We ran PET-OMAD-S (machine-learned potential) on trigonal NbMo2CN2 (P3m1, trigonal) and found that its heat of formation is -0.64 eV atom⁻¹.
When wurtzite GaP (P63mc) is calculated with revPBE, the heat of formation is -0.41 eV atom⁻¹. As measured, GaP (zincblende, F-43m) has a formation enthalpy of -102.5 kJ/mol (300 K).
We ran PET-MAD-S 1.6 (machine-learned potential) on Al5P2As3 (I-4m2) and found that its heat of formation is -0.66 eV atom⁻¹.
When WCrPN (P3m1) is calculated with WC (remark: doubtful: it includes the strain energy of another functional's geometry), the heat of formation is -0.37 eV atom⁻¹.
We ran RPBE on orthorhombic Ta2NbSi6 (C222, orthorhombic) (remark: doubtful: it includes the strain energy of another functional's geometry) and found that its heat of formation is -0.46 eV atom⁻¹.
We ran SevenNet-0 (machine-learned potential) on monoclinic Cs3Mg3BrCl8 (Cm, monoclinic) and found that its heat of formation is -2.00 eV atom⁻¹.
We ran DFT (PBE) on a 2D sheet of Sn2SeSTe2 and found that its heat of formation is -0.20 eV atom⁻¹.
When monoclinic ZrSnHf2Si2O12 (C2, monoclinic) is calculated with MACE-MPA-0 (machine-learned potential), the heat of formation is -2.89 eV atom⁻¹.
When monoclinic Cd2HfSnO6 (Cm, monoclinic) is calculated with PW91 (remark: doubtful: it includes the strain energy of another functional's geometry), the heat of formation is -1.96 eV atom⁻¹.
When trigonal CoAgSb2 (P-3m1, trigonal) is calculated with DFT-LDA, the heat of formation is -0.09 eV atom⁻¹.
We ran PW91 on monoclinic Ta3Nb3C2N4 (Pm, monoclinic) (remark: doubtful: it includes the strain energy of another functional's geometry) and found that its heat of formation is -0.92 eV atom⁻¹.
We ran DFT-LDA on Y2Sc2AlIn3N8 (P2) (remark: doubtful: it includes the strain energy of another functional's geometry) and found that its heat of formation is -1.23 eV atom⁻¹.
We ran WC on trigonal InGaAlAs3 (P3m1, trigonal) (remark: doubtful: it includes the strain energy of another functional's geometry) and found that its heat of formation is -0.29 eV atom⁻¹.
We ran PET-MAD-S 1.6+D3(BJ) (machine-learned potential) on monoclinic Bi2Sb2SeTe5 (C2/m, monoclinic) and found that its heat of formation is -0.26 eV atom⁻¹.
When rhombohedral InCu3O2 (R-3m, rhombohedral) is calculated with RPBE (remark: doubtful: it includes the strain energy of another functional's geometry), the heat of formation is -0.40 eV atom⁻¹.
We ran DFT (PBE) on orthorhombic VWN2 (Imm2, orthorhombic) and found that its heat of formation is -0.73 eV atom⁻¹.